Formula & Space group & System & Functional & Remark & Result \\
\hline
Be5Sb2Te4 & I-4m2 & - & r²SCAN+rVV10 & - & ρ_calc 5.17 g/cm^3; energy relative to competing phases 17 meV per atom; cohesive energy of the solid 3.50 eV per atom \\
RaSi5PN9 & #31 & Cl at an interstitial site (Cl_{i}) & the study of a defect (r²SCAN, against HSE06's band edges) & - & defect formation enthalpy at mid-gap E_F under the growth conditions most favourable to the defect 5.40 eV; E_f(Cl_i) at E_F = E_VBM + E_g/2 with μ_Cl at its elemental value 2.27 eV \\
Co3Ni4Ga5 & Pmm2 & neutral Co vacancy, Co-rich & DFT (r2SCAN) & - & energy of formation 0.33 eV \\
PtZnGe & #216 & (211) surface & r²SCAN+rVV10 & - & specific surface energy 1.37 J/m2 \\
PdHfTi2S6 & #8 & - & DFT (r2SCAN) & - & V/N 19.8 Å3/atom \\
Sc6Hf2WC8 & #162 & - & DFT (r2SCAN) & - & theoretical band gap E_g 0.00 eV \\
Cs6SiTeF8 & #225 & - & r²SCAN+rVV10 & - & bulk modulus B_0 26 GPa \\
LiAgGa2O4 & #194 & substitutional Zn on the Ga site (Zn_{Ga}) & r²SCAN, against HSE06's band edges & - & deepest defect energy level (above the VBM or below the CBM, whichever is closer) 0.65 eV; dopant acceptor level above the VBM 0.65 eV \\
V2AlB6 & R3m & - & DFT (r2SCAN) & - & V/N 8.3 Å3/atom \\
WSi2O6 & #15 & - & r²SCAN+U & the crystal is unstable & reaction energy for O2 evolution 5.21 eV per molecule \\
IrGe2 & #225 & (111) surface, sites: 2 & RPA, on RPBE's structures & - & RPA adsorption energy of CO -0.94 eV \\
Gd2Ge2O7 & #92 & neutral vacant O site (Va_{O}) & hybrid DFT (HSE06) & - & change in net magnetic moment per vacancy 0.00 μ_B \\
Cr3Pt2N2 & #164 & - & DFT-PBEsol & - & magnetization M 0.00 μ_B/atom \\
Fr2Mo2O7 & P-1 & - & G0W0@r²SCAN (with r²SCAN's spin-orbit coupling added) & - & theoretical direct bandgap E_g,dir (G0W0 with SOC) 7.06 eV; theoretical G₀W₀+SOC gap difference E_g(direct) − E_g(fundamental) 0.01 eV \\
AgHF2 & #38 & - & DFT (r2SCAN) & - & ΔH_f -1.41 eV per atom \\
Ni4Ge3Si & #11 & - & r²SCAN+rVV10 & - & ΔH_f -0.33 eV per atom \\